Simulation summary

Co4Pt4Ni (space group I4/mmm) | DFT-HSE06 | net spin moment: 1.16 Bohr magnetons per atom
barium lead oxide BaPb₃O₄ (space group Cmmm) | DFT-HSE06 (remark: doubtful: it includes the strain energy of another functional's geometry) | enthalpy of formation: -1.27 eV/atom
AgCuHgSiS4 (space group I-4) | PET-OMAD-S+D3(BJ) (machine-learned potential) | Hill shear modulus: 21.18 GPa | Hill-averaged Young's modulus: 58.47 GPa | second-order elastic constant C11: 100.8 GPa | second-order elastic constant C12: 77.40 GPa | second-order elastic constant C13: 70.22 GPa | second-order elastic constant C33: 95.07 GPa
FeZn6 (space group Fm-3m), spins ferromagnetic | DFT-PBEsol | enthalpy of formation: -0.02 eV/atom